{"compound": "Al5 As5 In1 Sb1", "space_group": "Cm", "method": "MACE-MPA-0 (machine-learned potential)", "remark": "without LO-TO splitting", "highest Γ-point phonon frequency [1/cm]": 345}
{"compound": "SbCl3", "space_group": "Ama2", "method": "rev-vdW-DF2", "remark": "doubtful", "b-axis length [Å]": 10.13}
{"compound": "TiSnPtSe6", "space_group": "P3m1", "system": "+2% uniaxial strain along [1-100], other dimensions held", "method": "r2SCAN+D3(BJ)", "computed band gap E_g [eV]": 0.00}
{"compound": "Al1 Fe6 Sn1", "space_group": "P4/mmm", "method": "PBEsol+DMFT", "computed band gap E_g [eV]": 0.00}